Formula & Space group & Case & Functional & Remark & Result \\
\hline
amorphous Si3N4 with 4.3 NH2 and 4.3 NH per nm² & - & reaction [C5H7O2]* + MoCp2H2 → H* + [C5H7O2]MoH(C5H5)2 (MoCp2H2 = bis(cyclopentadienyl)dihydridomolybdenum) at a full inhibitor layer of acetylacetone (enol) (bound by Hacac + NH2* → C5H7O2* + NH3; 3.4 per nm²), less one molecule per cell,, 1.16 nm² cell, gas at 10 Pa & transition-state theory on HSE06-D3(BJ)//r2SCAN+rVV10 & not checked against measurements; a higher saddle may lie on the way; a spectator ligand has slipped on or left its metal; an unconfirmed saddle; its edge-sharing tetrahedra may be unusually reactive; one patch of a glass that a learned potential made; the separated products may be too high; the slab has a lower form; with estimated vibrations & common logarithm of the net per-site reaction rate in s⁻¹ at 150 °C, competition from other reactions ignored -51.1; common logarithm of the net per-site reaction rate in s⁻¹ at 250 °C, competition from other reactions ignored -41.7; common logarithm of the net per-site reaction rate in s⁻¹ at 350 °C, competition from other reactions ignored -35.2 \\
tungsten silicide & I4/mmm & C11b structure, equibiaxial tension in the (110) plane, out-of-plane stress relaxed & DFT-r2SCAN & past the first instability in r2SCAN & elastic strain energy per atom under a biaxial strain of 10% 365.1 meV/atom; elastic strain energy per atom under a biaxial strain of 12% 490.8 meV/atom; elastic strain energy per atom under a biaxial strain of 14% 623.1 meV/atom; elastic strain energy per atom under a biaxial strain of 16% 758.4 meV/atom; elastic strain energy per atom under a biaxial strain of 18% 891.8 meV/atom \\
nitrogen-on-oxygen substitutional defect in InGaZnO$_{4}$ (amorphous, low density, 5.24 g/cm³) & - & O site with Ga–O = 1.87 Å and In–O = 2.11, 2.15 Å before defect formation & HISS & a learned potential made the glass; not checked against measurements, and a related check on crystals missed; one site in one model & O-vacancy filling reaction energy vs. ½N$_{2}$ (q$_{empty}$ = 0, q$_{filled}$ = -1, E$_{F}$ at CBM, favorable below zero) -0.72 eV; O-vacancy filling reaction energy vs. ½N$_{2}$ (q$_{empty}$ = +2, q$_{filled}$ = -1, E$_{F}$ at CBM, favorable below zero) -1.99 eV \\
α-cristobalite SiO$_{2}$(101) with a single-silanol surface concentration of 4.9 × 10¹⁴ cm⁻² & - & reaction O-Si(OEt)3* + H → O-Si(OEt)2(OCHMe)* + H2 (hydrogen abstraction by a radical; following O-H* + Si(OEt)4 → O-Si(OEt)3* + EtOH; the grafted Si is bonded to one O of the surface), calculated in a cell of 1.63 square nanometers & r2SCAN+rVV10 & not checked against measurements; no other adsorption site was searched & pre-reaction adsorption energy (negative = energetically favorable) -0.02 eV \\
amorphous indium gallium zinc oxide (In:Ga:Zn = 3:1:1 in atomic ratio) with interstitial hydrogen & - & 168-atom model no. 6, E$_{F}$ = E$_{CBM}$, chemical potential from ½H$_{2}$ & DFT-r2SCAN & a learned potential made the glass; the activation energy is too high, to judge by measurements & ΔE$_{f}$(min) + ΔE$_{m}$(long-range) for charge state +1 0.00 eV \\
layered hexagonal (held flat) GaN with Gd on 8.33% of the cation sites & - & clamped to the wurtzite phase's (0001) plane at 0% biaxial strain, one quasi-random Ga44Gd4N48 cell & r2SCAN+rVV10 & not checked against measurements & lattice constant a 3.235 angstrom; c-axis lattice constant 5.153 angstrom \\
gas-phase dissociative electron attachment e⁻ + AuMe2 → AuMe + CH3⁻ & - & - & PBE0-D3(BJ)//ωB97X-D3(BJ) & not checked against measurements & thermodynamic threshold energy at 0 K 1.20 eV \\
RhH(PF$_{3}$)* → Rh(PF$_{3}$)* + H* step on the Si-terminated RhSi(011) slab (MnP prototype, axes b < a < c) & - & - & optB88-vdW//rev-vdW-DF2 & the same calculation in rev-vdW-DF2 missed its lab check & activation energy (E$_{a}$) relative to the adsorbed reactant state 0.71 eV \\